At the PBE+D3(BJ) level, HfVSe₄ (P2/m, No. 10) shows a highest spin magnetic moment among all atomic sites of 1.235 Bohr magnetons. According to LDA, MnNbCl₆ (P3̄1m, No. 162) has a highest spin magnetic moment among all atomic sites of 3.945 Bohr magnetons.